DFT results

[PBEsol] alpha-cristobalite GeO2 (#92), iridium-on-germanium substitution, 1 in 8: net spin moment of the cell = 0.999 μB, largest spin moment on one atom = 0.606 μB
[r²SCAN] Na4BrI3 (Pm-3m), neutral Br vacancy, 32-atom cell: net spin moment of the cell = 0.999 μB, largest spin moment on one atom = 0.007 μB
[PBEsol] rhombohedral MgIn2HfO6 (#146), neutral missing indium atom (site 1 of 2), 40-atom cell: net spin moment of the cell = 3 μB, largest spin moment on one atom = 0.504 μB
[r²SCAN] triclinic Y6NiBr10 (#2), tellurium-on-bromine substitution (site 4 of 5), 1 in 20: net spin moment of the cell = 1 μB, largest spin moment on one atom = 0.103 μB
[rVV10] trigonal Zr2Sn2S7Se (#156), bromine-on-sulfur substitution (site 5 of 7), 3.57% Br (remark: doubtful): net spin moment of the cell = 0.237 μB, largest spin moment on one atom = 0.032 μB
[r²SCAN] cubic Rb3RhH6 (#225), strontium-on-rubidium substitution (6-fold site), 1 in 12 (remark: doubtful): net spin moment of the cell = 0.407 μB, largest spin moment on one atom = 0.039 μB
[LMBJ] tetragonal MgZnS2 (#115), gallium-on-zinc substitution, 1 in 8: net spin moment of the cell = 1 μB, largest spin moment on one atom = 0.349 μB
[r2SCAN+D3(BJ)] Ga2AlN3 (Pm), neutral Ga vacancy (site 4 of 4), 48-atom cell: net spin moment of the cell = 3 μB, largest spin moment on one atom = 0.581 μB
[SCAN+rVV10] monoclinic BaZrGeO5 (#15), bismuth-on-germanium substitution, 1 in 4: net spin moment of the cell = 1 μB, largest spin moment on one atom = 0.218 μB
[r²SCAN] chalcopyrite CuInTe2, antimony-on-copper substitution, 1 in 8 (remark: doubtful: the moment doesn't fit the electron count, so bands are partly filled on this k-mesh): net spin moment of the cell = 0.502 μB, largest spin moment on one atom = 0.089 μB
[r2SCAN+D4] orthorhombic BaP2O4H4 (#68), chlorine-on-oxygen substitution, 1 in 16: net spin moment of the cell = 1 μB, largest spin moment on one atom = 0.151 μB
[LDA] chalcopyrite AgAlS2 (#122), titanium-on-silver substitution, 1 in 10: net spin moment of the cell = 2.926 μB, largest spin moment on one atom = 1.984 μB
[PBEsol] RbK2I3 (P-3m1), neutral Rb vacancy, 24-atom cell (remark: doubtful: the moment doesn't fit the electron count, so bands are partly filled on this k-mesh): net spin moment of the cell = 0.706 μB, largest spin moment on one atom = 0.057 μB
[r²SCAN] tetragonal YbMnSb2 (#129), iron-on-manganese substitution, 1 in 8 (remark: doubtful: the moment doesn't fit the electron count, so bands are partly filled on this k-mesh): net spin moment of the cell = 0.561 μB, largest spin moment on one atom = 4.037 μB
[PBEsol+D3] SrLaAgS2Te (Cmcm), Bi substituting for Te, 16.7% Bi (remark: doubtful: the k-mesh, or the interpolation on it, may be too coarse): net spin moment of the cell = 0.333 μB, largest spin moment on one atom = 0.155 μB
[rVV10] tetragonal PbO (#129), erbium-on-lead substitution, 1 in 16 (remark: doubtful): net spin moment of the cell = 2.789 μB, largest spin moment on one atom = 2.584 μB
[AM05] cubic Ir3In7 (#229), neutral antisite iridium on the indium sublattice (7-fold site), 40-atom cell (remark: doubtful: the moment doesn't fit the electron count, so bands are partly filled on this k-mesh): net spin moment of the cell = 0.506 μB, largest spin moment on one atom = 0.157 μB
[HSE06] ε-Fe5Al8, molybdenum-on-aluminum substitution (12-fold site), 1 in 16 (remark: doubtful): net spin moment of the cell = 22.28 μB
[PBEsol] NiHgF6 (R-3), neutral Hg vacancy, 32-atom cell: net spin moment of the cell = 2 μB, largest spin moment on one atom = 0.259 μB
[r²SCAN] tetragonal LiCuIn2S4 (#82), nickel-on-copper substitution, 1 in 4: net spin moment of the cell = 1 μB, largest spin moment on one atom = 0.907 μB
[PBEsol] trigonal GaAlAs2 (#156), neutral missing arsenic atom (site 2 of 6), 36-atom cell (remark: doubtful): net spin moment of the cell = 0.249 μB, largest spin moment on one atom = 0.022 μB
[WC] In2Ga5As6Sb (Cm), neutral H interstitial, 42-atom cell (remark: doubtful): net spin moment of the cell = 0.346 μB, largest spin moment on one atom = 0.087 μB
[r²SCAN] RbK2BiI6 (R3), Ba substituting for K (site 1 of 2), 1 in 8: net spin moment of the cell = 1 μB, largest spin moment on one atom = 0.169 μB
[r²SCAN] HgSe (P42/mnm), Cu substituting for Hg, 1 in 16 (remark: doubtful): net spin moment of the cell = 0.500 μB, largest spin moment on one atom = 0.142 μB